Computed values

Calculations on CaCrNb2N4 [Cmcm] with r2SCAN yield a mean Ca Bader volume of 11.2 Å3, a mean Cr Bader volume of 8.3 Å3, a mean Nb Bader volume of 11.2 Å3 and a mean N Bader volume of 12.4 Å3.
With r2SCAN, we obtain for Na5AuO2(CO3) [Pmm2] a mean atomic volume of 15.4 Å³/atom.